K2AgCuF6 [I4/mmm], v_F^0 defect, 30-atom supercell by DFT (PBEsol) -> density of states within about 0.4 eV of the Fermi energy 0.310 states/eV per atom
CoCuF6 [R-3], Ni substituting for Co, 1 in 4 by DFT (r2SCAN) (remark: doubtful: the cells may differ in a second way, such as a distortion that only some of them made, so their differences needn't come from the stated change) -> density of states within about 0.4 eV of the Fermi energy 0.201 states/eV per atom, spin polarisation near the Fermi level -24.65 %
InGaTe3 [Cmc21] by rev-vdW-DF2 (remark: doubtful) -> optical extinction coefficient at a wavelength of 193 nm 2.186
RuAsSe [P2_1/c], Cl_Se defect, site fraction 1/12 by BEEF-vdW -> total spin moment ms of the cell 1 Bohr magnetons, maximum local spin moment 0.329 Bohr magnetons
gadolinium ditelluride (GdTe2) [P4/nmm], (100) surface plane, 6.6-Å-thick slab by DFT (PBEsol) -> surface energy 0.75 J/m2
BaPdAgZn [R3m] by r²SCAN-L -> density of states within about 0.2 eV of the Fermi energy 0.396 states/eV per atom, mean magnitude of the group velocity on the Fermi surface 5.718 10⁵ m/s
MgScHf [P4/nmm] by BEEF-vdW -> density of states within about 0.2 eV of the Fermi energy 0.922 states/eV per atom
Pt2AgGa [P4/mmm], Ge_Ga defect, site fraction 1/8 by r²SCAN+SOC -> density of states within about 0.4 eV of the Fermi energy 0.249 states/eV per atom
AlSiP3 [Pnma], (100) surface plane, 11.7-Å-thick slab by WC (remark: doubtful: it includes the strain energy of another functional's geometry) -> surface energy 0.97 J/m2
ilmenite zinc tin trioxide, (10-11) surface plane, 13.1-Å-thick slab by DFT (PBEsol) -> surface energy 1.72 J/m2
LuScNi2Ga4 [Amm2] by DFT (PBEsol) -> bulk modulus K 117 GPa
CaMgZn2Al2 [P-3m1], Hg substituting for Zn, 1 in 12 by vdW-DF2 (remark: doubtful: it includes the strain energy of another functional's geometry) -> substitution energy E_sub -0.28 eV
zircon-type ScAsO4 [I41/amd] by rSCAN -> electron effective mass 0.56 m_0
PdAuSb2 [P-3m1], (10-10) surface plane, 7.4-Å-thick slab by DFT (r2SCAN) -> surface energy 0.52 J/m2
Cr2Te2BrI [Pmm2] by r²SCAN+D3(BJ) -> enthalpy of formation -0.75 eV atom⁻¹
Hf2S3Se [P-3m1], sheet, 1 layer by HSEsol -> VBM depth below vacuum 6.69 eV
TiVMo2N4 [P-6m2], F substituting for N (next to 3 Mo and 3 V), 1 in 16 by DFT (PBEsol) -> substitution energy E_sub 0.66 eV
orthorhombic SiP2 [Pnma], sheet, 2 layers by r²SCAN+rVV10 -> direction-averaged hole mass mh (harmonic mean) 8.012 m_0
Ir8Rh [I4/mmm], (100) surface plane, 16.2-Å-thick slab by HISS (remark: doubtful: it includes the strain energy of another functional's geometry) -> surface energy 3.62 J/m2
TiCuAl6 [P4/mmm], W_Ti defect, site fraction 1/4 by BLYP -> density of states within about 0.4 eV of the Fermi energy 0.514 states/eV per atom
chromium thiochloride (CrSCl) [P3m1], 2D form, thickness of 3 layers by rVV10 -> magnetic moment per atom 1.00 μB/atom
La3In5 [Cmcm] by DFT (r2SCAN) -> density of states within about 0.4 eV of the Fermi energy 0.699 states/eV per atom
CaZnPb [P63mc], (11-20) surface, 11.8 Å film by r²SCAN-L -> density of states within about 0.2 eV of the Fermi energy 0.185 states/eV per atom
YZn12 [C2/m], Au_Zn defect (site 3 of 3), site fraction 1/24 by SOGGA -> density of states within about 0.4 eV of the Fermi energy 0.239 states/eV per atom